AlPtHf (P-62m), Ag-for-Pt substitution (next to 3 Al and 6 Hf), 1 in 9 / LDA / D(E) averaged from about 0.4 eV below to about 0.4 eV above EF 0.396 states/eV per atom
RbAgHgSe2 (C2/m), Ni substituting for Ag, 1 in 6 / PBEsol / computed E_gap (HOMO-LUMO) 0.000 eV
Sb4SeTe5 (Imm2), neutral Se-on-Te antisite defect (site 4 of 5), 30-atom cell / SCAN (remark: doubtful: the cells may differ in a second way, such as a distortion that only some of them made, so their differences needn't come from the stated change) / D(E) averaged from about 0.4 eV below to about 0.4 eV above EF 0.513 states/eV per atom
FeVTi2 (P4/mmm), (110) slab, 8.3 Å film / r2SCAN / specific surface energy 2.3 J/m²
WZr2Ge2 (P4/mbm), Hf-for-Zr substitution, 1 in 12 / HSE06 (remark: doubtful: it includes the strain energy of another functional's geometry) / substitution energy 0.2 eV
La6As2SeS3 (C2/m), neutral S-on-As antisite, 36-atom cell, from the pure elements / LDA (remark: doubtful: it includes the strain energy of another functional's geometry) / formation energy E_f -1.1 eV
W6TaTi (P4/mmm), vanadium-for-Ta substitution, 1 in 4 / HSE06 / D(E) averaged from about 0.4 eV below to about 0.4 eV above EF 0.507 states/eV per atom
PdP2S6 (C2), two-dimensional crystal, 3 layers / v2-sregTM / computed bandgap energy 0.8 eV